At the r²SCAN level, Y3IrO7 (P21/m) shows a maximum spin moment within an atomic sphere of 0.81 Bohr magnetons and a relative energy of the lowest-lying non-altermagnetic spin structure (lowest altermagnet taken as zero) of -2.2 meV per magnetic atom.